amorphous In-Ga-Zn oxide (In:Ga:Zn = 3:1:1), In atom (bonded to 5 O; 3.15 Å from the defect) at interstitial H (charge -1; as a hydroxyl; nearest metals In at 2.5 Å, Zn at 2.7 Å, In at 2.7 Å, In at 2.8 Å and In at 3.1 Å) by DFT (r2SCAN) (remark: such values missed their lab check, which had only other elements; a learned potential made the glass; it may ionize in a larger cell; metals trap two of the electrons, and in HSE06 such forms are almost never as stable as charge +1; includes a lasting rearrangement of the glass) -> ¹¹⁵In C_Q 196 MHz, quadrupole asymmetry parameter η 0.65
InGaZnO4 (amorphous, low density, 5.53 g/cm³), In atom (bonded to 5 O at 2.03 to 2.26 Å), defect-free, quenched sample 7 by LAK on r2SCAN geometries (remark: such values missed their lab check, which had only other elements; a learned potential made the glass) -> ¹¹⁵In C_Q -352 MHz
amorphous In-Ga-Zn-O (In:Ga:Zn = 2:1:2), In atom (bonded to 6 O; 2.78 Å from the defect) at interstitial H (charge +1; as a hydroxyl; nearest metals In at 2.5 Å, In at 2.7 Å, In at 2.8 Å, Zn at 2.8 Å and In at 2.9 Å) by DFT (r2SCAN) (remark: such values missed their lab check, which had only other elements; a learned potential made the glass; includes a lasting rearrangement of the glass) -> ¹¹⁵In C_Q 319 MHz, quadrupole asymmetry parameter η 0.61
glassy In2O3, In atom (with a share of the trapped electrons; neighbours O at 2.05, 2.07 and 2.29 Å; nearest metal In at 2.87 Å; 1.62 Å from the defect) at an O vacancy (charge 0; the missing O was bonded to 4 In; nearest metals In at 1.6 Å, In at 1.8 Å, In at 2.2 Å, In at 2.5 Å and In at 3.6 Å) by DFT (r2SCAN) (remark: such values missed their lab check, which had only other elements; a learned potential made the glass) -> ¹¹⁵In C_Q -382 MHz, quadrupole asymmetry parameter η 0.84
amorphous In-Ga-Zn-O (In:Ga:Zn = 3:1:2), In atom (bonded to 6 O at 2.08 to 2.54 Å), defect-free, quenched sample 7 by r2SCAN with semicore states (remark: such values missed their lab check, which had only other elements; a learned potential made the glass) -> ¹¹⁵In C_Q -159 MHz
amorphous In-Zn oxide (In:Zn = 1:2), In atom (bonded to 5 O; to 6 O without the defect; 4.00 Å from the defect) at interstitial H (charge -1; as H on metal; nearest metals Zn at 1.6 Å, Zn at 1.8 Å, Zn at 2.3 Å, Zn at 3.1 Å and In at 3.3 Å) by DFT (r2SCAN) (remark: such values missed their lab check, which had only other elements; a learned potential made the glass; usually not the lowest form at this charge; includes a lasting rearrangement of the glass) -> ¹¹⁵In C_Q 175 MHz, quadrupole asymmetry parameter η 0.12
amorphous In-Zn oxide (In:Zn = 5:1), In atom (bonded to 6 O; 3.90 Å from the defect) at an O vacancy (charge +2; the missing O was bonded to 4 In and 1 Zn; nearest metals Zn at 2.2 Å, In at 2.5 Å, In at 2.6 Å, In at 2.7 Å and In at 2.8 Å) by HSE06 on r2SCAN geometries (remark: such values missed their lab check, which had only other elements; a learned potential made the glass) -> ¹¹⁵In C_Q 206 MHz
amorphous In-Ga-Zn-O (In:Ga:Zn = 10:1:1), In atom (bonded to 5 O; to 6 O without the defect; 2.34 Å from the defect) at an O vacancy holding two H (charge +2; as one H on metal and a hydroxyl; the missing O was bonded to 4 In; nearest metals In at 2.1 Å, In at 2.2 Å, In at 2.3 Å, In at 2.3 Å and In at 3.4 Å) by HSE06 on r2SCAN geometries (remark: such values missed their lab check, which had only other elements; a learned potential made the glass) -> ¹¹⁵In C_Q 280 MHz